Computed values

Calculations on KScS2 [R-3m] with PET-OMAD-S (machine-learned potential) (remark: without LO-TO splitting) yield a top optical phonon of 333 cm⁻¹. Calculations on Pb₂CdS₃ [Immm, #71] with optB88-vdW (remark: without LO-TO splitting) yield a top optical phonon of 223 cm⁻¹. With PBEsol, we obtain for Sr4Br3Cl5 [Pm] (+3.6% shear strain between [100] and [010]) (remark: without LO-TO splitting) a top optical phonon of 202 cm⁻¹. With HISS, we obtain for Cs₂TiF₄Cl₂ [C2/m, #12] (remark: without LO-TO splitting) a top optical phonon of 606 cm⁻¹. With PET-MAD-S 1.6 (machine-learned potential), we obtain for Hg₅S₂Se₃ [Imm2, #44] (remark: without LO-TO splitting) a top optical phonon of 257 cm⁻¹. With r2SCAN, we obtain for Li₅Ni [P6̄2m, #189] (fixed Li₅Pd cell) (remark: without LO-TO splitting) a top optical phonon of 424 cm⁻¹. With Stillinger-Weber (force field), we obtain for Hg₄SSe₃ [P4̄m2, #115] (remark: without LO-TO splitting) a top optical phonon of 336 cm⁻¹. With PBEsol, we obtain for Zr3PtCu2Zn3 [P-62m] (remark: without LO-TO splitting) a top optical phonon of 222 cm⁻¹.